Computed values

## tolbachite (CuCl2) (C2/m)
r²SCAN+U+rVV10 results
mean net atomic charge of Cu from Bader analysis: 1.01 e
mean net atomic charge of Cl from Bader analysis: -0.50 e